We ran r2SCAN on electron self-trapping in Sr4Cu2O7 in P21/c and found that its self-trapping energy is 0.13 eV, its trap level below the conduction band edge is 0.39 eV and its structural distortion energy ΔE_dist is 0.26 eV.
When electron self-trapping in ordered Cd0.75Zn0.25S in P-43m is calculated with r2SCAN (remark: no self-trapped carrier was found), the self-trapping energy is 0.00 eV.
When electron self-trapping in InGaS3 in Cmc21 is calculated with r2SCAN+rVV10 (remark: no self-trapped carrier was found), the self-trapping energy is 0.00 eV.
We ran r2SCAN on a self-localized hole in Hf2ON2 in I4/mmm (remark: no self-trapped carrier was found) and found that its self-trapping energy is 0.00 eV.
When electron self-trapping in BaAlNbO5 in C2/c is calculated with r2SCAN, the self-trapping energy is 0.44 eV, the trap level below the conduction band edge is 1.04 eV and the structural distortion energy ΔE_dist is 0.60 eV.
When a self-localized hole in Ba2OTe in P4/nmm is calculated with r2SCAN+rVV10, the self-trapping energy is 0.08 eV, the energy level above the valence band maximum is 0.75 eV and the structural distortion energy ΔE_dist is 0.67 eV.
We ran r2SCAN on electron self-trapping in ZnSiAsP in I212121 (remark: no self-trapped carrier was found) and found that its self-trapping energy is 0.00 eV.
When electron self-trapping in aragonite (calcium carbonate) is calculated with r2SCAN, the self-trapping energy is 1.18 eV, the trap level below the conduction band edge is 3.75 eV and the structural distortion energy ΔE_dist is 2.57 eV.
We ran r2SCAN+rVV10 on a self-localized hole in Mg3Te2Se in Cc and found that its self-trapping energy is 0.09 eV, its energy level above the valence band maximum is 0.36 eV and its structural distortion energy ΔE_dist is 0.27 eV.
We ran r2SCAN on electron self-trapping in SrHfSi3O9 in P-6c2 and found that its self-trapping energy is 0.17 eV, its trap level below the conduction band edge is 1.56 eV, its structural distortion energy ΔE_dist is 1.39 eV and its activation energy for hopping is 0.17 eV.
When electron self-trapping in CdSiAsP in Cc is calculated with r2SCAN (remark: no self-trapped carrier was found), the self-trapping energy is 0.00 eV.
When a self-trapped electron in La6MoO12 in R-3 is calculated with r2SCAN, the self-trapping energy is 0.79 eV, the trap level below the conduction band edge is 1.70 eV and the structural distortion energy ΔE_dist is 0.91 eV.